Simulation summary

[r2SCAN molecular dynamics] H/Si₀.₅Ge₀.₅(100)-(2×1) (1 H per dimer atom) + HCl (0.8 nm⁻²), recoil ejection of Cl from the surface, kick along the outward normal to the Cl atom, which has 1 Cl-Si bond to the surface and is outermost, 1.22 nm² cell at 0 K, one trajectory after a recoil of 4.99 eV: surface-normal KE of Cl (t = 10.19 fs) = 4.10 eV, surface-normal KE of Cl (t = 22.48 fs) = 2.82 eV, surface-normal KE of Cl (t = 35.68 fs) = 1.88 eV, surface-normal KE of Cl (t = 53.28 fs) = 1.14 eV, surface-normal KE of Cl (t = 77.48 fs) = 0.75 eV